crystal, space group, system, functional, result
TiHf2NbSe8, Cmm2, -, r2SCAN, density of states within about 0.4 eV of the Fermi energy 0.459 states/eV per atom
TaSn3Se8, "P2/m, no. 10", -, PBE+D3(BJ), density of states within about 0.4 eV of the Fermi energy 0.241 states/eV per atom
Pb6C5, "C2/m, no. 12", -, MS2, density of states within about 0.4 eV of the Fermi energy 0.409 states/eV per atom
Al3O4, "Imma, no. 74", at 6 GPa, PBE, density of states within about 0.4 eV of the Fermi energy 0.180 states/eV per atom
NbW2MoS8, "P3m1, no. 156", at 4 GPa, GFN1-xTB (tight binding), density of states within about 0.4 eV of the Fermi energy 0.257 states/eV per atom
Y3Pt2Ga9, "Immm, no. 71", "+1% biaxial strain in (100), no Poisson relaxation", PBEsol, density of states within about 0.4 eV of the Fermi energy 0.338 states/eV per atom
Ir5CoAl6, "Cmmm, no. 65", -, PBE, density of states within about 0.4 eV of the Fermi energy 0.250 states/eV per atom; spin polarisation of the electronic states near the Fermi level 26.06 %; largest on-site spin moment 0.669 Bohr magnetons
CoNiSi4, "C2/m, no. 12", [010]–[001] shear strain: +6.75%, LDA, density of states within about 0.4 eV of the Fermi energy 0.192 states/eV per atom